Simulation summary

Crystal & Space group & Method & Remark & Mixing energy relative to InBiS$_2$ and InSbS$_2$ in the R3m structure [meV atom⁻¹] \\
\hline
In$_3$Bi$_2$SbS$_6$ & No. 8 & rVV10 & doubtful: the cell and its end members may not have kept one structure & -2.175 \\